Simulation summary

With PBEsol, we obtain for In3PAs2 (space group Cm) a volume of 27 Å³ per atom.
With HSE06, we obtain for Ag1 K1 O2 (space group Cmcm, #63) a volume of 19 Å³ per atom.
With N12, we obtain for Al1 Ir1 U1 (space group P-62m, #189) a volume of 18 Å³ per atom.
With MACE-MPA-0 (machine-learned potential), we obtain for Fe1 Mn2 N1 Pd1 (space group P4/mmm, #123) a volume of 12 Å³ per atom.
Calculations on Ba2HfSe4 (space group P21/m) with r²SCAN yield a volume of 34 Å³ per atom.
With LDA, we obtain for Hf2 N2 Zr1 (space group R3m, #160) (at a pressure of 2.5 GPa) a volume of 13 Å³ per atom.
Calculations on Hf1 Te6 Ti2 (space group P-31c, #163) with BEEF-vdW yield a volume of 30 Å³ per atom.
Calculations on Pt2 Se6 Zr1 (space group C2/m, #12) (ε_biax = -1.2% in the (001) plane) with PET-MAD-S 1.6+D3(BJ) (machine-learned potential) yield a volume of 22 Å³ per atom.